* gaseous Fe(CO)4(PMe3)⁺, doublet, cation of: tetracarbonyl(trimethylphosphine)iron: ωB97X-D3(BJ) Hirshfeld charge of the iron atom -0.01 e, minimum Hirshfeld fragment charge of one carbonyl ligand 0.10 e, highest net charge on an individual carbonyl ligand from Hirshfeld population analysis 0.13 e, Hirshfeld partial charge on PMe3 0.52 e, Hirshfeld spin density on Fe 0.86, minimum stockholder (Hirshfeld) spin population summed over C and O of one carbonyl ligand 0.01